{"compound": "Ir(111), with a quarter layer of O in fcc hollows (2×2)", "system": "Cl atom (bonded to 2 Ir of the surface) of reacted Cl2 (split into 2 × Cl (on Ir)), coverage 0.98 per nm²", "method": "r2SCAN+rVV10", "remark": "other products may be lower", "Cl(adsorbate)-Ir(surface) bond distance [Å]": 2.45, "vertical position with respect to the top non-H surface atom prior to adsorption [Å]": 0.8}